{"compound": "BaNiGe", "space_group": "Pnma, No. 62", "system": "beryllium interstitial", "method": "r2SCAN", "remark": "with one Ni atom pushed out of its site", "relaxation volume Ω_rel of an interstitial beryllium atom [Å3]": 4.6}
{"compound": "Pt7Au", "space_group": "Fm-3m, No. 225", "system": "beryllium interstitial", "method": "r2SCAN", "relaxation volume Ω_rel of an interstitial beryllium atom [Å3]": 10.9, "M_tot(host cell + one Be atom) − M_tot(host cell) [Bohr magnetons]": 9.7}
{"compound": "Mg2As2O7·2H2O", "space_group": "P21/c", "system": "interstitial Be", "method": "r2SCAN", "relaxation volume Ω_rel of an interstitial beryllium atom [Å3]": 10.8, "M_tot(host cell + one Be atom) − M_tot(host cell) [Bohr magnetons]": 0.00}